Calculated properties

## Cu2 Ta1 Zn3 in No. 123
r2SCAN results
formation enthalpy: -0.09 eV atom⁻¹